First-principles data

Task: estimate the HSE06 result for O on C's site next to a vacancy of Si in 4H-SiC (P63mc) (4H polytype, charge 0, spin 1, on the hexagonal site of C and the quasi-cubic site of Si, about Cs symmetry, nucleus: C with 4 Si at 1.88 to 1.90 Å, 2.95 Å from the atom with the most spin, mean of 2 alike).
Answer: isotropic ¹³C hyperfine coupling a 7.19 MHz, axial ¹³C hyperfine coupling b (A∥ = a + 2b) 1.79 MHz, net spin on the atom (in its Voronoi cell) 0.032 electrons, net s spin on the atom (in its PAW sphere) 0.003 electrons and net p spin on the atom (in its PAW sphere) 0.018 electrons

Task: estimate the PBEsol on HSE06 geometries result for a lattice vacancy (VC) in C (Fd-3m, #227) (charge +1, spin 1/2, about C2v symmetry, nucleus: C with 3 C at 1.48 to 1.50 Å, with the most spin, mean of 2 alike).
Answer: isotropic ¹³C hyperfine coupling a 132 MHz, axial ¹³C hyperfine coupling b (A∥ = a + 2b) 43.5 MHz and net spin on the atom (in its Voronoi cell) 0.403 electrons